DFT results

1. CdCuF5 [C2/m]: r²SCAN (remark: doubtful: it includes the strain energy of another functional's geometry) formation energy -1.95 eV/atom
2. NiMgN [P4/mmm]: RPA@r2SCAN (remark: doubtful: it includes the strain energy of another functional's geometry) formation energy -0.36 eV/atom
3. SnMoV2 [Ama2]: SevenNet-0 (machine-learned potential) formation energy -0.08 eV/atom
4. InCs2Br5 [P4/mmm]: HSE06 formation energy -1.55 eV/atom
5. RuRbO3 [R-3m]: MACE-MPA-0 (machine-learned potential) formation energy -1.27 eV/atom
6. WCrN2 [Cm]: OFR2 (remark: doubtful: it includes the strain energy of another functional's geometry) formation energy -0.59 eV/atom
7. Ir5Ta4As5 [I-4]: PBEsol formation energy -0.40 eV/atom
8. SnGa [P-6m2]: PBEsol formation energy 0.04 eV/atom